Calculated properties

MgCd2ZnTe4 [R3m] / hybrid DFT (HSE06) / minimum optical phonon frequency ω_min at the Γ point (imaginary modes negative): 26.08 cm⁻¹